Computed values

Formula  Case  Theory  Remark  Result
β-CSi  W_Si, net charge +2 e  HSE06 (partly with r²SCAN force constants) + T-matrix  not checked against measurements; the defect's scattering is probably a little low; a weak resonance can come from the cell's size; from a small supercell, whose images affect the defect strongly  resonance frequency for phonon scattering 4.1 THz
Si(001)-(2×1)-H surface  reaction SiH2(g) + H* → SiH3* (insertion in a surface bond) at a surface Ge atom next to Ge, A = 2.36 nm² per surface cell  RPBE//r²SCAN+rVV10  not checked against measurements; a structure isn't fully relaxed  E(product) − E(separated reactants) -2.59 eV
H transfer from N2H4* to hfac* to form Hhfac* and NH2NH* on the Ru(0001) surface  Hhfac: hexafluoroacetylacetone (enol), hfac: hexafluoroacetylacetonate  rev-vdW-DF2  this method missed its lab check; a lower minimum lies just before the saddle  E_a relative to separately adsorbed reactants 0.32 eV
Cl–Sn pair (neutral atoms, isolated)  lowest electronic state found, unrestricted calculation  scalar-relativistic Hartree-Fock  unlike r2SCAN's  number of spin-up minus spin-down electrons with the atoms 0.4 Å apart 3
O vacancy near the amorphous Al2O3/amorphous SiO2 interface  layer: amorphous SiO2, distance from interface 1: 4.7 Å, bonded atoms: 2 Si, Fermi level: VBM of a-Al2O3, reference: O2 molecules  HISS  one site in one model; not checked against measurements  ΔH_f (q = +2) 0.23 eV; ΔH_f (q = 0) 5.89 eV
O-adsorbed diamond(100) (θ = 4.0 O/nm², clean starting surface: 2×1, symmetric dimers)  surface area of 1.01 nm² per cell  r²SCAN+rVV10  a rebuilt layer, which a real surface needn't reach; its electronic state is in doubt; r2SCAN+rVV10's magnetism here may be an artefact  avg. Bader partial charge prior to modification, surface C binding 1 added O 0.00 e; post-modification mean Bader charge of surface C bound to 1 added O 0.63 e; d_bb(C–C), mean over intact back bonds, before modification, surface C bonded to 1 added O 1.518 Å; d_bb(C–C), mean over intact back bonds, after modification, surface C bonded to 1 added O 1.536 Å
diamond cubic Si  potassium diffusing interstitially, path: the lowest for long-range travel, charge +1  PBEsol  -  barrier height for migration 1.37 eV
β-Si3N4(0001) (NH2: 6.0 nm⁻², NH: 6.0 nm⁻²)  band of the wag of NH2 bonded to two Si (one mode per cell) at the reacting site after the step N-MoF5* + NH3 → N-MoF4(NH2)* + HF (earlier: MoF6 binds at N-H and loses F as HF; one surface proton had also moved), in-plane cell area of 1.5 nm²  rev-vdW-DF2  such values missed their lab check in r2SCAN+rVV10; the product may have lower forms  ω_harm 1207 cm^-1
the gas-phase dissociation B(vinyl)2 → B(vinyl) + C2H3  -  ωB97M-V//ωB97X-D3(BJ)  not checked against measurements  bond cleavage energy at 0 K 4.03 eV
gas-phase ion-pair dissociation e⁻ + RhOF2 → RhF2⁺ + O⁻ + e⁻  -  PBE0-D3(BJ)//ωB97X-D3(BJ)  not checked against measurements  0 K thermochemical limit for the reaction 12.34 eV
the gas-phase dissociation LaCl2(SMe)⁻ → LaCl2 + SMe⁻  -  ωB97M-V//ωB97X-D3(BJ)  not checked against measurements  dissociation energy (T = 0 K) 3.20 eV
bare β-Ga2O3(010)  reaction Ga* + CH3COOH(g) → Ga(CH3COO)* + H* (on O) at a top Ga atom (originally bonded to 3 O), 1.37 nm² cell  rev-vdW-DF2//r²SCAN+rVV10  not checked against measurements; the surface is metastable, as it has a lower form  reaction energy of ligand uptake -3.11 eV